Co6BGe2 (P-62m, No. 189) was studied in PET-OMat-S (machine-learned potential), where its VRH shear modulus G equals 81.64 GPa, its Young's modulus (Voigt–Reuss–Hill average) equals 214.1 GPa, its stiffness matrix element C11 equals 286.8 GPa, its stiffness matrix element C12 equals 151.1 GPa, its stiffness matrix element C13 equals 145.1 GPa and its stiffness matrix element C33 equals 250.1 GPa.

Within SevenNet-0 (machine-learned potential), RbZnInCl6 (P312, No. 149) (on the lattice of CsZnInCl6) is found to have a VRH shear modulus G of 5.42 GPa, a Young's modulus (Voigt–Reuss–Hill average) of 14.41 GPa, a stiffness matrix element C11 of 29.53 GPa, a stiffness matrix element C12 of 14.36 GPa, a stiffness matrix element C13 of 7.94 GPa and a stiffness matrix element C33 of 16.35 GPa.

Within PET-OMat-S (machine-learned potential), AuAgGe4P4 (P2/c) is found to have a VRH shear modulus G of 16.04 GPa, a Young's modulus (Voigt–Reuss–Hill average) of 44.07 GPa, a polycrystalline Poisson's ratio ν (Hill average) of 0.374, a longitudinal sound velocity v_l (polycrystalline) of 3.678 km s⁻¹, a transverse elastic wave velocity in the polycrystal of 1.651 km s⁻¹ and a Debye temperature from elastic wave velocities of 203.2 K.

Within Stillinger-Weber (force field), HgCd4Se2Te3 (R3m, No. 160) is found to have a VRH shear modulus G of 21.75 GPa, a Young's modulus (Voigt–Reuss–Hill average) of 56.43 GPa, a stiffness matrix element C11 of 77.60 GPa, a stiffness matrix element C12 of 31.82 GPa, a stiffness matrix element C13 of 29.49 GPa and a stiffness matrix element C33 of 81.35 GPa.

VPd2Au (R-3m, No. 166) was studied in PET-MAD-S 1.6 (machine-learned potential), where its VRH shear modulus G equals 40.17 GPa, its Young's modulus (Voigt–Reuss–Hill average) equals 110.8 GPa, its stiffness matrix element C11 equals 212.0 GPa, its stiffness matrix element C12 equals 139.1 GPa, its stiffness matrix element C13 equals 108.8 GPa and its stiffness matrix element C33 equals 233.1 GPa.

Zr2FeN (P63/mmc, No. 194) was studied in r²SCAN (remark: doubtful), where its VRH shear modulus G equals 78.65 GPa, its Young's modulus (Voigt–Reuss–Hill average) equals 198.1 GPa, its stiffness matrix element C11 equals 256.6 GPa, its stiffness matrix element C12 equals 96.03 GPa, its stiffness matrix element C13 equals 76.94 GPa and its stiffness matrix element C33 equals 227.1 GPa.

Within PET-MAD-S 1.6 (machine-learned potential), InAl3BP5 (R3m, No. 160) is found to have a VRH shear modulus G of 46.40 GPa, a Young's modulus (Voigt–Reuss–Hill average) of 117.7 GPa, a stiffness matrix element C11 of 143.4 GPa, a stiffness matrix element C12 of 53.60 GPa, a stiffness matrix element C13 of 44.03 GPa and a stiffness matrix element C33 of 194.9 GPa.

Within PET-OMat-S (machine-learned potential), BaSrZn2Cl8 (I-4, No. 82) is found to have a VRH shear modulus G of 11.29 GPa, a Young's modulus (Voigt–Reuss–Hill average) of 30.06 GPa, a stiffness matrix element C11 of 46.94 GPa, a stiffness matrix element C12 of 24.22 GPa, a stiffness matrix element C13 of 21.70 GPa and a stiffness matrix element C33 of 39.28 GPa.

Within PBEsol, SrPb2As2 (P-3m1, No. 164) is found to have a VRH shear modulus G of 8.17 GPa, a Young's modulus (Voigt–Reuss–Hill average) of 22.99 GPa, a stiffness matrix element C11 of 59.89 GPa, a stiffness matrix element C12 of 53.12 GPa, a stiffness matrix element C13 of 27.69 GPa and a stiffness matrix element C33 of 47.16 GPa.

HfFeRhAl (F-43m, No. 216) was studied in r²SCAN, where its VRH shear modulus G equals 122.3 GPa, its Young's modulus (Voigt–Reuss–Hill average) equals 305.6 GPa, its stiffness matrix element C11 equals 370.8 GPa, its stiffness matrix element C12 equals 118.7 GPa and its stiffness matrix element C44 equals 119.9 GPa.

Pd4AuCuSn2 (Pmmm, No. 47) was studied in PET-OMat-S (machine-learned potential), where its VRH shear modulus G equals 36.08 GPa, its Young's modulus (Voigt–Reuss–Hill average) equals 99.03 GPa, its polycrystalline Poisson's ratio ν (Hill average) equals 0.372, its longitudinal sound velocity v_l (polycrystalline) equals 3.922 km s⁻¹, its transverse elastic wave velocity in the polycrystal equals 1.769 km s⁻¹ and its Debye temperature from elastic wave velocities equals 232.7 K.

Within EAM (force field), Cu5CoPd3Pt (Pmm2) is found to have a VRH shear modulus G of 44.19 GPa, a Young's modulus (Voigt–Reuss–Hill average) of 120.2 GPa, a polycrystalline Poisson's ratio ν (Hill average) of 0.360, a longitudinal sound velocity v_l (polycrystalline) of 4.199 km s⁻¹, a transverse elastic wave velocity in the polycrystal of 1.963 km s⁻¹ and a Debye temperature from elastic wave velocities of 280.6 K.

Within SevenNet-0 (machine-learned potential), SrPdSi2 (Cmcm, No. 63) is found to have a VRH shear modulus G of 17.56 GPa, a Young's modulus (Voigt–Reuss–Hill average) of 48.76 GPa, a polycrystalline Poisson's ratio ν (Hill average) of 0.388, a longitudinal sound velocity v_l (polycrystalline) of 4.374 km s⁻¹, a transverse elastic wave velocity in the polycrystal of 1.869 km s⁻¹ and a Debye temperature from elastic wave velocities of 229.2 K.

B6P3AsSb2 (P3m1, No. 156) was studied in r²SCAN, where its VRH shear modulus G equals 125.4 GPa, its Young's modulus (Voigt–Reuss–Hill average) equals 287.7 GPa, its stiffness matrix element C11 equals 309.3 GPa, its stiffness matrix element C12 equals 51.82 GPa and its stiffness matrix element C13 equals 38.72 GPa.

CdHg2Zn2Se5 (R3m, No. 160) was studied in Stillinger-Weber (force field), where its VRH shear modulus G equals 24.66 GPa, its Young's modulus (Voigt–Reuss–Hill average) equals 64.83 GPa, its stiffness matrix element C11 equals 100.3 GPa, its stiffness matrix element C12 equals 44.41 GPa, its stiffness matrix element C13 equals 36.92 GPa and its stiffness matrix element C33 equals 88.73 GPa.

Ta4AuC2P (P-6m2, No. 187) was studied in PET-MAD-S 1.6 (machine-learned potential), where its VRH shear modulus G equals 99.78 GPa, its Young's modulus (Voigt–Reuss–Hill average) equals 257.8 GPa, its stiffness matrix element C11 equals 312.1 GPa, its stiffness matrix element C12 equals 119.2 GPa, its stiffness matrix element C13 equals 165.8 GPa and its stiffness matrix element C33 equals 348.6 GPa.

Within GFN1-xTB (tight binding), Pb3HgTe4 (R-3m, No. 166) (remark: doubtful: the cell is unstable against strain in DFT) is found to have a VRH shear modulus G of 40.56 GPa, a Young's modulus (Voigt–Reuss–Hill average) of 105.5 GPa, a stiffness matrix element C11 of 140.4 GPa, a stiffness matrix element C12 of 43.83 GPa, a stiffness matrix element C13 of 77.47 GPa and a stiffness matrix element C33 of 112.8 GPa.

RePt3 (P63/mmc) was studied in PBEsol, where its VRH shear modulus G equals 117.3 GPa, its Young's modulus (Voigt–Reuss–Hill average) equals 313.3 GPa, its stiffness matrix element C11 equals 490.0 GPa, its stiffness matrix element C12 equals 236.6 GPa, its stiffness matrix element C13 equals 216.1 GPa and its stiffness matrix element C33 equals 535.3 GPa.

Within MACE-MPA-0+D3(BJ) (machine-learned potential), SrNiTeO6 (P312, No. 149) is found to have a VRH shear modulus G of 43.43 GPa, a Young's modulus (Voigt–Reuss–Hill average) of 113.9 GPa, a stiffness matrix element C11 of 199.9 GPa, a stiffness matrix element C12 of 95.20 GPa, a stiffness matrix element C13 of 51.46 GPa and a stiffness matrix element C33 of 138.9 GPa.

Within r²SCAN, CaMnAs (P4/nmm, No. 129) (at 4.5 GPa) (remark: doubtful) is found to have a VRH shear modulus G of 52.46 GPa, a Young's modulus (Voigt–Reuss–Hill average) of 128.7 GPa, a stiffness matrix element C11 of 148.8 GPa, a stiffness matrix element C12 of 53.74 GPa, a stiffness matrix element C13 of 41.71 GPa and a stiffness matrix element C33 of 137.0 GPa.

Hf2CoIn (P4/mmm) was studied in PET-OMat-S (machine-learned potential), where its VRH shear modulus G equals 28.06 GPa, its Young's modulus (Voigt–Reuss–Hill average) equals 77.58 GPa, its stiffness matrix element C11 equals 164.9 GPa, its stiffness matrix element C12 equals 75.58 GPa, its stiffness matrix element C13 equals 92.24 GPa and its stiffness matrix element C33 equals 141.5 GPa.

Within PET-OMat-S (machine-learned potential), Ca4AuCu3 (Pmm2, No. 25) is found to have a VRH shear modulus G of 19.14 GPa, a Young's modulus (Voigt–Reuss–Hill average) of 49.50 GPa, a polycrystalline Poisson's ratio ν (Hill average) of 0.293, a longitudinal sound velocity v_l (polycrystalline) of 3.738 km s⁻¹, a transverse elastic wave velocity in the polycrystal of 2.022 km s⁻¹ and a Debye temperature from elastic wave velocities of 232.0 K.

Zr2BiN (P63/mmc, No. 194) was studied in SevenNet-0 (machine-learned potential) (remark: doubtful: it relaxed to a cell whose proportions differ from the given one's by over 8%), where its VRH shear modulus G equals 32.66 GPa, its Young's modulus (Voigt–Reuss–Hill average) equals 90.30 GPa, its stiffness matrix element C11 equals 192.6 GPa, its stiffness matrix element C12 equals 107.8 GPa, its stiffness matrix element C13 equals 111.3 GPa and its stiffness matrix element C33 equals 132.1 GPa.

MgIn2N (P63/mmc, No. 194) was studied in SevenNet-0 (machine-learned potential), where its VRH shear modulus G equals 7.54 GPa, its Young's modulus (Voigt–Reuss–Hill average) equals 21.01 GPa, its stiffness matrix element C11 equals 52.31 GPa, its stiffness matrix element C12 equals 27.80 GPa, its stiffness matrix element C13 equals 26.53 GPa and its stiffness matrix element C33 equals 36.59 GPa.